At the GGA-PBEsol level, MoW2O9 in Cmmm (remark: doubtful: the gap is so narrow that the bands may be crossed or inverted) shows a calculated electronic band gap of 0.03 eV.